{"formula": "α-cristobalite SiO2(101) with 4.9 single silanols per nm²", "case": "reaction O-Si(OEt)3* + H2O → O-Si(OH)(OEt)2* + EtOH (co-reactant's ligand exchange; following O-H* + Si(OEt)4 → O-Si(OEt)3* + EtOH; the grafted Si is bonded to one O of the surface), 1.63 nm² cell", "xc": "r2SCAN+rVV10", "remark": "not checked against measurements", "reactant adsorption energy (negative if bound) [eV]": -0.75, "overall reaction energy, from separated reactants to separated products [eV]": 0.25, "reaction energy from separated reactants to separated products, best site found [eV]": 0.11, "energy change from separated reactants to products still adsorbed on the surface [eV]": -0.13, "energy required to desorb the gaseous product [eV]": 0.38}
{"formula": "rhombohedral indium gallium zinc oxide", "sg": "R3m, No. 160", "case": "Cr substituting for Zn (CrZn)", "xc": "r2SCAN with HSE06 band edges", "remark": "less sure for a partly filled d or f shell; an unsure finite-size correction; the carriers may be the host's own; a charge may not be stable; the host's gap may be too narrow; this method missed its lab check", "(4+/3+) CTL above the VBM [eV]": 0.36, "(4+/3+) CTL below the CBM [eV]": 2.66}
{"formula": "atomic O adsorbed on chlorinated monoclinic HfO2(-111), with 2.3 terminal Cl and 6.9 bridging Cl per nm²", "case": "areal density of adsorbates: 0.76 nm⁻²", "xc": "r2SCAN+rVV10", "remark": "a bond of the surface opens", "net charge of the adsorbed species by Bader partitioning [e]": -1.33, "shift in the local vacuum level above the surface upon adsorption [eV]": -0.38, "adsorbate spin magnetic moment from Hirshfeld partitioning (absolute value) [μB]": 0.00}
{"formula": "(415̄4) twin boundary in hcp ruthenium", "xc": "GGA-PBEsol", "remark": "the same calculation in r2SCAN missed its lab check", "grain boundary energy per unit area [J m-2]": 2.309}
{"formula": "amorphous Al2O3 with 7.2 OH per nm²", "case": "H2 adsorbed on a full inhibitor layer of isopropanol (bound by iPrOH + OH* → C3H7O* + H2O; 3.6 per nm²), 1.11 nm² cell, gas at 10 Pa", "xc": "transition-state theory on ωB97M-V//r2SCAN+rVV10", "remark": "r2SCAN+rVV10 missed its lab check on layers' densities and losses; one patch of a glass that a learned potential made; the slab has a lower form", "lg θ_eq for molecular adsorption at 250 °C, with no reactions considered": -8.2}